Calculated properties

When ordered K$_{1.5}$Na$_{0.5}$TlCl$_3$ (space group C2/m, No. 12) is calculated with r²SCAN+rVV10 shifted to the HSE06 gap, the energy at which direct absorption first reaches 1 per micrometre is 4.91 eV, the calculated absorption threshold measured from the band-gap energy is 0.11 eV, the energy at which direct absorption first reaches 10 per micrometre is 5.34 eV, the direct absorption coefficient at 589 nm is 0.00 per μm and the maximum theoretical PV efficiency for a 0.5-micrometer-thick absorber (direct absorption only) is 0.0 %.
When K$_2$NaPuO$_5$ (space group Immm, No. 71) is calculated with r²SCAN shifted to the HSE06 gap, the energy at which direct absorption first reaches 1 per micrometre is 3.42 eV, the calculated absorption threshold measured from the band-gap energy is 0.23 eV, the energy at which direct absorption first reaches 10 per micrometre is 3.64 eV, the direct absorption coefficient at 589 nm is 0.00 per μm and the maximum theoretical PV efficiency for a 0.5-micrometer-thick absorber (direct absorption only) is 1.8 %.